Simulation summary

* TiPtS2Se2 in P2/m, No. 10: PBE+D3(BJ) energy of formation -0.76 eV per atom
* NiSnN2 in P3m1: r2SCAN energy of formation 0.37 eV per atom
* ZnSnPAs in I2_12_12_1, No. 24: LDA energy of formation -0.10 eV per atom
* GePb3C3Sn in R3m, No. 160: PET-OMAD-S (machine-learned potential) energy of formation 1.11 eV per atom
* hafnium tin oxide (HfSnO4) in R-3m, No. 166: r2SCAN (remark: doubtful: it includes the strain energy of another functional's geometry) energy of formation -2.75 eV per atom
* manganese cadmium oxide (MnCdO2) in P4/mmm, No. 123: RPBE (remark: not the ground state; doubtful: it includes the strain energy of another functional's geometry) energy of formation -0.96 eV per atom
* tantalum niobium vanadium carbide (TaNb2VC2) in Cm, No. 8: r2SCAN energy of formation -0.60 eV per atom
* WZrS3Te in P-6m2, No. 187: PBE+D3(BJ) energy of formation -0.93 eV per atom
* copper lead phosphide (CuPbP2) in I-42d, No. 122: PBE energy of formation 0.13 eV per atom
* Ge5C3 in P-43m, No. 215: PBE (remark: doubtful: it includes the strain energy of another functional's geometry) energy of formation 0.60 eV per atom
* vanadium tantalum niobium carbide (VTaNbC3) in I4mm, No. 107: SevenNet-l3i5 (machine-learned potential) energy of formation -0.51 eV per atom
* SbVSe2Te2 in P2/m, No. 10: LDA (remark: doubtful: it includes the strain energy of another functional's geometry) energy of formation -0.28 eV per atom